r²SCAN predicts that MgCu4In [F-43m, No. 216] has a perceptual lightness L* of 85, a CIE 1976 a* coordinate of -1, a b* value of -1 and a colour coordinate C* (CIELAB) of 2.

r²SCAN gives LaYInAl [F-43m, No. 216] a perceptual lightness L* of 82, a CIE 1976 a* coordinate of 2, a b* value of -2 and a colour coordinate C* (CIELAB) of 2.

r²SCAN gives Hf5ZnIn4 [P4/mmm, No. 123] a perceptual lightness L* of 75, a CIE 1976 a* coordinate of 0.00, a b* value of 3 and a colour coordinate C* (CIELAB) of 3.

r²SCAN gives Sr3Cu4Zn7 [C2/m, No. 12] a perceptual lightness L* of 83, a CIE 1976 a* coordinate of 0.00, a b* value of 4 and a colour coordinate C* (CIELAB) of 4.

r²SCAN predicts that Y2NiRu3 [R-3m, No. 166] has a perceptual lightness L* of 86, a CIE 1976 a* coordinate of -1, a b* value of 6 and a colour coordinate C* (CIELAB) of 6.

r²SCAN gives TiPtAuZn [F-43m, No. 216] a perceptual lightness L* of 74, a CIE 1976 a* coordinate of -7, a b* value of 9 and a colour coordinate C* (CIELAB) of 12.

r²SCAN predicts that Ti5Co [P6_3/mmc, No. 194] has a perceptual lightness L* of 79, a CIE 1976 a* coordinate of 1, a b* value of 0.00 and a colour coordinate C* (CIELAB) of 1.

r²SCAN gives neodymium monosulfide [Fm-3m, No. 225] a perceptual lightness L* of 91, a CIE 1976 a* coordinate of -7, a b* value of 40 and a colour coordinate C* (CIELAB) of 40.